## monoclinic HfO<sub>2</sub> in P2<sub>1</sub>/c, Mg<sub>Hf</sub>-Nb<sub>Hf</sub>, charge -2, spin 1/2, about C1 symmetry, nucleus: O with 3 Hf at 2.15 to 2.25 Å and 1 Nb at 2.18 Å, 2.18 Å from the atom with the most spin
HSE06 results
smallest-magnitude principal value of the ¹⁷O hyperfine tensor: 5.14 MHz
principal component of A(¹⁷O) with the second-largest magnitude: -5.92 MHz
oxygen-17 hyperfine interaction tensor eigenvalue farthest from zero: 6.12 MHz
core-polarisation term of the isotropic ¹⁷O HFCC: 1.65 MHz